diamond cubic elemental silicon in Fd-3m, Ga_Si-B_Si associate, net spin moment: 1 μB for charge -1, 0 μB for charge -2 | HISS (remark: the pair isn't bound at some charges; such values missed their lab check) | photon energy of vertical emission on electron capture at charge -1, if radiative: 0.46 eV | vertical photoionisation energy for electron release from charge state -2: 1.02 eV | Eem for hole capture at q = -2 (vertical, if radiative): 0.40 eV | vertical excitation energy from the VBM to the defect level, initial charge state -1: 0.96 eV
2H-WS2 in P63/mmc, interstitial H, net spin 1 μB at charge 0 and 0 μB at charge -1 | HSE06 (remark: such values missed their lab check) | E_rel (q = 0, from the q = -1 geometry): 0.11 eV | Huang–Rhys factor S for relaxation in charge state 0 from the geometry of charge state -1: 5.4 | effective phonon frequency ħΩ for charge state 0 in the 0/-1 configuration coordinate diagram: 21 meV | E_rel (q = -1, from the q = 0 geometry): 0.13 eV | Huang–Rhys factor S for relaxation in charge state -1 from the geometry of charge state 0: 5.7 | effective phonon frequency ħΩ for charge state -1 in the 0/-1 configuration coordinate diagram: 23 meV
amorphous Ga-Zn oxide (Ga:Zn = 1:2), O atom (bonded to 1 Ga and 2 Zn; 3.81 Å from the defect) at interstitial H (charge -1; as H on metal; nearest metals Zn at 1.6 Å, Zn at 1.7 Å, Ga at 2.5 Å, Zn at 2.9 Å and Zn at 2.9 Å) | r²SCAN (remark: such values missed their lab check; a learned potential made the glass; usually not the lowest form at this charge; includes a lasting rearrangement of the glass) | C_Q(¹⁷O): 4.82 MHz | EFG asymmetry parameter η: 0.40
wurtzite AlN in P63mc, Ti on Al's site, charge -1, spin 1, about C3v symmetry, nucleus: N with 3 Al at 1.83 to 1.85 Å and 1 Ti at 2.07 Å, 2.07 Å from the atom with the most spin, mean of 3 alike | HSE06 | ¹⁴N isotropic hyperfine coupling constant: -1.95 MHz | axial part b of the ¹⁴N hyperfine interaction (A∥ = a_iso + 2b): 0.50 MHz | e²Qq/h (¹⁴N): -0.70 MHz | EFG asymmetry parameter η: 0.37 | spin density integrated over the atom's Voronoi cell: 0.045 electrons | s contribution to the site's PAW-sphere spin magnetisation: -0.001 electrons
hydroxylated monoclinic HfO2(-111), with 2.3 terminal OH and 2.3 bridging OH per nm², band of the skeletal bend at Mo bonded to five F and two O (mixed with the skeletal bend at Hf bonded to F and six O; the higher in wavenumber of 2 such; one mode per cell) at the reacting site after the step O-H* + MoF6 → O-MoF5* + HF, 1.3 nm² cell | r2SCAN+rVV10 (remark: such values missed their lab check in r2SCAN+rVV10; other bonds also changed, which the equation doesn't show; the product may have lower forms; less sure, as it couples to atoms that were held) | harmonic wavenumber: 370 1/cm | harmonic frequency with H replaced by D: 371 1/cm
amorphous Ga-Zn oxide (Ga:Zn = 2:1), O atom (bonded to 3 Ga; to 2 Ga and 1 Zn without the defect; 1.69 Å from the defect) at an O vacancy (charge +2; the missing O was bonded to 2 Ga and 1 Zn; nearest metals Ga at 1.9 Å, Ga at 2.0 Å, Zn at 2.0 Å, Zn at 3.2 Å and Ga at 3.3 Å) | HSE06 on r2SCAN geometries (remark: such values missed their lab check; a learned potential made the glass; includes a lasting rearrangement of the glass) | C_Q(¹⁷O): 4.80 MHz
amorphous indium gallium zinc oxide with an atomic ratio of In:Ga:Zn = 3:1:2, O atom (bonded to 3 In and 1 Zn; 3.34 Å from the defect) at an O vacancy (charge +2; the missing O was bonded to 2 In and 1 Zn; nearest metals Zn at 2.2 Å, In at 2.3 Å, In at 2.4 Å, Zn at 2.7 Å and In at 3.0 Å) | HSE06 on r2SCAN geometries (remark: such values missed their lab check; a learned potential made the glass; includes a lasting rearrangement of the glass) | C_Q(¹⁷O): -2.47 MHz
rock-salt magnesium monoxide, Pb_Mg, charge +1, spin 1/2, about Oh symmetry, nucleus: Pb with 6 O at 2.24 Å, part of the defect and with the most spin | HSE06 (remark: the isotropic part lacks core polarization) | a_iso for ²⁰⁷Pb: 41607 MHz | b for ²⁰⁷Pb (A∥ = a + 2b): 0.00 MHz